{"formula": "Ti6VAl5", "sg": "P2/m", "xc": "r2SCAN meta-GGA", "elastic constant C11 [GPa]": 239, "elastic constant C12 [GPa]": 68.5, "elastic constant C13 [GPa]": 33.4, "elastic constant C22 [GPa]": 224, "elastic constant C23 [GPa]": 52.0, "elastic constant C33 [GPa]": 260}
{"formula": "LuTiF6", "sg": "Immm", "xc": "r2SCAN+U", "hole mass parallel to the c-axis [m₀]": 10, "effective hole mass parallel to a [m₀]": 18, "hole effective mass along the b axis [m₀]": 21}